First-principles data

crystal & space group & case & method & result & expt. \\
\hline
body-centered cubic tantalum metal(110) surface & - & d_slab = 20.9 Å & GGA-PBEsol & γ_surf 2.62 J/m2 & Ta (bcc, Im-3m): mean surface energy 2.8 J/m² \\
indium gallium sulfide InGaS2 & P-6m2 & Br_{S} defect (next to 3 In), doped with 6.25% bromine & PBE+D3(BJ) & a 3.718 Å; c-axis lattice parameter 16.33 Å; average distance from the impurity site to the 3 nearest atoms 2.855 Å; relative change in mean atomic volume 2.287 % & - \\